First-principles data

1. CoCrAs2 (100) surface (space group Pmn2_1, orthorhombic), 3.5 Å film: GGA-PBEsol surface energy 1.04 J/m2